DD-PBE0 on HSE06 geometries run on m-zirconium oxide, native O interstitial neighboring O-site Cl, charge -2, spin 1/2, on the O site with 3 Zr at a mean 2.09 Å, about C1 symmetry, nucleus: Zr with 7 O at 2.05 to 2.28 Å, 5.63 Å from the atom with the most spin (remark: hardly checked against measurements for such a metal; the orbital term is left out, and may be large; the isotropic part lacks core polarization) finished: axial ⁹¹Zr hyperfine coupling b (A∥ = a + 2b) = 0.26 MHz